With r²SCAN, we obtain for ordered Ta₀.₅Nb₁.₅NiSi₂ (space group Cm) a bulk modulus K of 220 GPa. Calculations on La₄PtNiPd₂ (space group Pmm2) with HSE yield a bulk modulus K of 69 GPa. With PET-OMat-S (machine-learned potential), we obtain for ordered Pt₃Ge₁.₅Si₀.₅ (space group Amm2) a bulk modulus K of 168 GPa. Calculations on Hg4PoTe3 (space group Pm-3m) with r²SCAN yield a bulk modulus K of 52 GPa. Calculations on Li₃Al₂GaS₆ (space group Cm) with SevenNet-l3i5 (machine-learned potential) yield a bulk modulus K of 58 GPa. Calculations on In₃Se₄ (space group P4̄3m) with PBEsol+D3(BJ) yield a bulk modulus K of 25 GPa. Calculations on NbMo₂Al₁₂ (space group Cm) with SevenNet-l3i5 (machine-learned potential) yield a bulk modulus K of 106 GPa. With PET-OMat-S (machine-learned potential), we obtain for PbMn₂Cl₆ (space group P3̄1m) a bulk modulus K of 34 GPa. With PET-OMat-S (machine-learned potential), we obtain for Ca2IrRhZn4 (space group Amm2) a bulk modulus K of 44 GPa. With GGA-PBEsol, we obtain for K₂MgSnTe₄ (space group I4̄2m) a bulk modulus K of 19 GPa. Calculations on Ca₆HfSe₆S₂ (space group I4/mmm) with PET-OMAD-S (machine-learned potential) yield a bulk modulus K of 46 GPa. Calculations on Pt₄Ni₃Sn (space group I4/mmm) with GGA-PBEsol yield a bulk modulus K of 234 GPa. With GGA-PBEsol, we obtain for Mg₂AgAlS₄ (space group I4̄2m) a bulk modulus K of 65 GPa. Calculations on KIn₂F₇ (space group Cmmm) with GGA-PBEsol yield a bulk modulus K of 77 GPa. Calculations on ordered Hf₃Zr₀.₅Ti₀.₅N (space group Fm3̄m) with r²SCAN yield a bulk modulus K of 151 GPa. With r²SCAN, we obtain for Hf₃TaMn₄ (space group P4/mmm) (remark: doubtful) a bulk modulus K of 56 GPa.